DFT results

Cd2PI in P3m1, -2.4% biaxial strain in the (0001) plane | LDA (remark: without LO-TO splitting) | top zone-centre optical mode: 320 cm^-1